Simulation summary

crystal; space group; functional; result
Pd7InSe2; I4/mmm; r2SCAN meta-GGA; "colour CIELAB (L*) 80; colour CIELAB (a*) 1; colour CIELAB (b*) 3; colour CIELAB (C*) 3"
CsLi₂Cu₂Br₆; C2/m; r2SCAN+U+rVV10; "mean Bader basin volume (Cs) 35.7 Å³; mean Bader basin volume (Li) 3.9 Å³; mean Bader basin volume (Cu) 13.3 Å³; mean Bader basin volume (Br) 35.4 Å³"
CaSc2Te4; P2/m; r2SCAN shifted to the HSE06 gap with spin–orbit coupling; "computed onset above band gap 0.94 eV; onset of direct absorption at 10 per μm 2.00 eV; direct absorption at 589 nm 14 per μm; efficiency of an ideal solar cell 0.5 μm thick by direct absorption 9.3 %"
Nb₂Rh₅Si; Pbam; r2SCAN meta-GGA; "mean Bader basin volume (Nb) 12.0 Å³; mean Bader basin volume (Rh) 16.0 Å³; mean Bader basin volume (Si) 11.1 Å³"
Tl₂HgUBr₆; P1; r2SCAN+U; "sizes of spin moments (with spin-orbit coupling, U) 1.84 μB; net spin moment (with spin-orbit coupling) 1.90 μB per formula unit"
Yb₂AmTaO₆; P2₁/c; r2SCAN meta-GGA; "electrons per atom (filled shells, Yb 5d) 0.9; band centre from the Fermi level (filled shells, Yb 5d) -5.87 eV; electrons per atom (filled shells, Yb 4f) 13.6; band centre from the Fermi level (filled shells, Yb 4f) -0.65 eV; electrons per atom (filled shells, Am 6d) 1.0; band centre from the Fermi level (filled shells, Am 6d) -6.01 eV"
Ti₂Co₃Pt₃; Pmmm; r2SCAN meta-GGA; "log moment slope with log volume 1.84; hydrostatic bulk modulus 214 GPa"
AgAu2; Cmcm; r2SCAN meta-GGA; bulk modulus 136 GPa